Calculated properties

| formula | theory | remark | result |
|---|---|---|---|
| single Cu adatom on Ta(110) with 0.25 ML Ir substituted into the top layer | transition-state theory on RPBE with r²SCAN+rVV10's prefactor | not checked against measurements; the added element's arrangement is assumed | site-to-site jump frequency per path along the easiest direction at 25 °C 380000 s⁻¹; site-to-site jump frequency per path along the easiest direction at 100 °C 8.6e+06 s⁻¹; site-to-site jump frequency per path along the easiest direction at 250 °C 2.9e+08 s⁻¹; site-to-site jump frequency per path along the easiest direction at 400 °C 2.1e+09 s⁻¹ |
| isolated Co_ad on pseudomorphic Co_2ML/Cu(100) | transition-state theory on r²SCAN+rVV10 with PBEsol's prefactor | not checked against measurements; the added element's arrangement is assumed | site-to-site jump frequency per path along the easiest direction at 25 °C 0.47 s⁻¹; site-to-site jump frequency per path along the easiest direction at 100 °C 180 s⁻¹; site-to-site jump frequency per path along the easiest direction at 250 °C 160000 s⁻¹; site-to-site jump frequency per path along the easiest direction at 400 °C 7.2e+06 s⁻¹ |
| Nb/Nb(1 ML)/Mo(110) with the overlayer pseudomorphic, single adatom | transition-state theory on RPBE with r²SCAN+rVV10's prefactor | not checked against measurements; the added element's arrangement is assumed | site-to-site jump frequency per path along the easiest direction at 25 °C 7.5e+07 s⁻¹; site-to-site jump frequency per path along the easiest direction at 100 °C 5.7e+08 s⁻¹; site-to-site jump frequency per path along the easiest direction at 250 °C 5.8e+09 s⁻¹; site-to-site jump frequency per path along the easiest direction at 400 °C 2.1e+10 s⁻¹ |
| a single Mo adatom on two layers of pseudomorphic Ag on Ru(0001) | transition-state theory on PBEsol | not checked against measurements; the adatom is metastable, as it's lower once it enters or rearranges the surface; the added element's arrangement is assumed; the prefactor is assumed, and may be tenfold off; only a scale, as the barrier is under 3 kT | site-to-site jump frequency per path along the easiest direction at 25 °C 1.6e+12 s⁻¹; site-to-site jump frequency per path along the easiest direction at 100 °C 2.6e+12 s⁻¹; site-to-site jump frequency per path along the easiest direction at 250 °C 5e+12 s⁻¹; site-to-site jump frequency per path along the easiest direction at 400 °C 7.7e+12 s⁻¹ |
| single W atom adsorbed on clean ZrN(100) | transition-state theory on r²SCAN+rVV10 | this method missed its lab check on barriers; the program warned about an electronic state | site-to-site jump frequency per path along the easiest direction at 25 °C 3.1e-17 s⁻¹; site-to-site jump frequency per path along the easiest direction at 100 °C 2e-11 s⁻¹; site-to-site jump frequency per path along the easiest direction at 250 °C 8.3e-05 s⁻¹; site-to-site jump frequency per path along the easiest direction at 400 °C 0.39 s⁻¹ |
| single Mo adatom on one layer of pseudomorphic Nb on W(110) | transition-state theory on RPBE with r²SCAN+rVV10's prefactor | not checked against measurements; the added element's arrangement is assumed | site-to-site jump frequency per path along the easiest direction at 25 °C 3.4e+06 s⁻¹; site-to-site jump frequency per path along the easiest direction at 100 °C 4.8e+07 s⁻¹; site-to-site jump frequency per path along the easiest direction at 250 °C 1e+09 s⁻¹; site-to-site jump frequency per path along the easiest direction at 400 °C 5.4e+09 s⁻¹ |
| single Ru adatom on Co(0001) with 0.25 ML Al substituted into the top layer | transition-state theory on RPBE | not checked against measurements; the added element's arrangement is assumed | site-to-site jump frequency per path along the easiest direction at 25 °C 310 s⁻¹; site-to-site jump frequency per path along the easiest direction at 100 °C 28000 s⁻¹; site-to-site jump frequency per path along the easiest direction at 250 °C 4.8e+06 s⁻¹; site-to-site jump frequency per path along the easiest direction at 400 °C 8.3e+07 s⁻¹ |
| lone Zn adatom on Ti-terminated TiN(111) with nothing else adsorbed | transition-state theory on RPBE with rev-vdW-DF2's prefactor | the same calculation in r2SCAN+rVV10 missed its lab check on barriers; the slab's magnetism may be an artefact; only a scale, as the barrier is under 3 kT | site-to-site jump frequency per path along the easiest direction at 250 °C 1.8e+11 s⁻¹; site-to-site jump frequency per path along the easiest direction at 400 °C 3.1e+11 s⁻¹ |
| Rh adatom on Rh(111), 1.5% biaxial compression | transition-state theory on PBEsol | not checked against measurements | site-to-site jump frequency per path along the easiest direction at 25 °C 4.5e+09 s⁻¹; site-to-site jump frequency per path along the easiest direction at 100 °C 1.5e+10 s⁻¹; site-to-site jump frequency per path along the easiest direction at 250 °C 6.1e+10 s⁻¹ |
| single tungsten atom on the (100) face of iridium | transition-state theory on RPBE with r²SCAN+rVV10's prefactor | the same calculation in r2SCAN+rVV10 missed its lab check on barriers | site-to-site jump frequency per path along the easiest direction at 25 °C 4.5e-15 s⁻¹; site-to-site jump frequency per path along the easiest direction at 100 °C 1.1e-09 s⁻¹; site-to-site jump frequency per path along the easiest direction at 250 °C 0.0014 s⁻¹; site-to-site jump frequency per path along the easiest direction at 400 °C 3.4 s⁻¹ |
| lone hydrogen adatom on monolayer WSe<sub>2</sub> | transition-state theory on rev-vdW-DF2 with r²SCAN+rVV10's prefactor | the same calculation in r2SCAN+rVV10 missed its lab check on barriers | site-to-site jump frequency per path along the easiest direction at 25 °C 6.5e-09 s⁻¹; site-to-site jump frequency per path along the easiest direction at 100 °C 0.00013 s⁻¹; site-to-site jump frequency per path along the easiest direction at 250 °C 11 s⁻¹; site-to-site jump frequency per path along the easiest direction at 400 °C 6300 s⁻¹ |
| single molybdenum atom on the (0001) face of rhenium | transition-state theory on PBEsol with r²SCAN+rVV10's prefactor | the same calculation in r2SCAN+rVV10 missed its lab check on barriers | site-to-site jump frequency per path along the easiest direction at 25 °C 6.6e+06 s⁻¹; site-to-site jump frequency per path along the easiest direction at 100 °C 8.8e+07 s⁻¹; site-to-site jump frequency per path along the easiest direction at 250 °C 1.7e+09 s⁻¹; site-to-site jump frequency per path along the easiest direction at 400 °C 8.5e+09 s⁻¹ |
| single Ir atom adsorbed on clean MgO(100) | transition-state theory on rev-vdW-DF2 with r²SCAN+rVV10's prefactor | the same calculation in r2SCAN+rVV10 missed its lab check on barriers; assumes that the spin changes freely along the path | site-to-site jump frequency per path along the easiest direction at 25 °C 0.026 s⁻¹; site-to-site jump frequency per path along the easiest direction at 100 °C 15 s⁻¹; site-to-site jump frequency per path along the easiest direction at 250 °C 20000 s⁻¹; site-to-site jump frequency per path along the easiest direction at 400 °C 1.1e+06 s⁻¹ |
| single ruthenium atom on the (100) face of palladium | transition-state theory on r²SCAN+rVV10 with PBEsol's prefactor | this method missed its lab check on barriers; the slab's magnetism may be an artefact | site-to-site jump frequency per path along the easiest direction at 25 °C 1.6e-07 s⁻¹; site-to-site jump frequency per path along the easiest direction at 100 °C 0.0012 s⁻¹; site-to-site jump frequency per path along the easiest direction at 250 °C 32 s⁻¹; site-to-site jump frequency per path along the easiest direction at 400 °C 9000 s⁻¹ |
| single chlorine atom on the (111) face of silver | transition-state theory on PBEsol with r²SCAN+rVV10's prefactor | the same calculation in r2SCAN+rVV10 missed its lab check on barriers; only a scale, as the barrier is under 3 kT | site-to-site jump frequency per path along the easiest direction at 100 °C 1.5e+11 s⁻¹; site-to-site jump frequency per path along the easiest direction at 250 °C 3.1e+11 s⁻¹; site-to-site jump frequency per path along the easiest direction at 400 °C 4.7e+11 s⁻¹ |
| single tantalum atom on the (111) face of platinum | transition-state theory on r²SCAN+rVV10 | this method missed its lab check on barriers; the program warned about an electronic state | site-to-site jump frequency per path along the easiest direction at 25 °C 2.3e+08 s⁻¹; site-to-site jump frequency per path along the easiest direction at 100 °C 1.6e+09 s⁻¹; site-to-site jump frequency per path along the easiest direction at 250 °C 1.4e+10 s⁻¹; site-to-site jump frequency per path along the easiest direction at 400 °C 4.7e+10 s⁻¹ |